compound; case; theory; remark; barrier height ΔE‡ relative to the infinitely separated molecule and glass [eV]; reaction barrier measured from the molecule's most stable state beside the bond [eV]
SiO2 glass; reaction Si-O + H2 → Si-H + H-O of one molecule with one Si-O bond, at one 1.65 Å bond picked for a low transition state, with the attacked Si bonded to 4 O, and the leaving O to 2 Si at an angle of 157° to the bond; PBE0-D3(BJ) on r2SCAN+rVV10 geometries; "barely checked against measurements; a learned potential made the glass; probably about 0.2 eV too low, to judge by coupled cluster on molecules"; 1.93; 1.87